Compound; Case; Theory; Remark; Bader charge on the attacked Nb atom [e]; q_Bader(leaving O) [e]; Atoms-in-molecules (AIM) net charge of the molecule's oxygen [e]; q_Bader(transferred H) [e]
amorphous Nb2O5; reaction Nb-O + H2O → Nb-OH + H-O of one molecule with one Nb-O bond, at one 2 Å bond picked as typical, with the attacked Nb bonded to 6 O, and the leaving O to 2 Nb at an angle of 163° to the bond, at the transition state; r²SCAN+rVV10; "a learned potential made the glass; other bonds change too; the attacked bond doesn't fully break"; 2.86; -1.27; -1.26; 0.65